## FeS (P4/nmm)
r2SCAN+rVV10 results
density of states within about 0.2 eV of the Fermi level: 0.449 states/eV per atom
mean Fermi velocity: 3.607 10⁵ m/s